First-principles data

At the harmonic transition-state theory on r²SCAN+rVV10//rev-vdW-DF2 level, the reaction HCOOH* → CHOH* + O* on Rh(111) precovered with 1.3 hfac per nm² (1.57 nm² cell, hfac: hexafluoroacetylacetonate) (remark: the same calculation in rev-vdW-DF2 missed its lab check on clean surfaces' barriers; the barrier may be too high, as the path starts above the reactants' lowest state; the slab's lower magnetic state isn't used) shows a log10 of the forward rate constant in s⁻¹ (200 °C) of 1.0, a log10 of the forward rate constant in s⁻¹ (300 °C) of 3.0, a log10 of the forward rate constant in s⁻¹ (400 °C) of 4.4 and a log10 of the backward rate constant in s⁻¹ (300 °C, per site at unit coverages) of 4.5.

According to harmonic transition-state theory on r²SCAN+rVV10//rev-vdW-DF2, the reaction Ir(C2H4)2(acac)* → Ir(CH3C(O)CC(CH3)O)(C2H4)2* + H* on Ir(111) precovered with 5.0 C2H5 per nm² (1.61 nm² cell, acac: acetylacetonate) (remark: the same calculation in rev-vdW-DF2 missed its lab check on clean surfaces' barriers; the barrier may be far too high, as the top wasn't joined to the reactant; no saddle, as the path falls straight to the products; may be too fast, as any rise to the separated fragments isn't counted) has a log10 of the forward rate constant in s⁻¹ (200 °C) of -9.4, a log10 of the forward rate constant in s⁻¹ (300 °C) of -6.1 and a log10 of the forward rate constant in s⁻¹ (400 °C) of -3.7.